Simulation summary

Crystal	Case	Functional	Remark	Quadrupole coupling C_Q of ¹⁷O [MHz]	Field-gradient asymmetry η
InGaZnO4 with an amorphous structure	O atom (bonded to 2 In, 1 Ga and 1 Zn at 1.93 to 2.20 Å), defect-free, melt-quenched sample 7	DFT (r2SCAN)	such values missed their lab check; a learned potential made the glass	2.69	0.26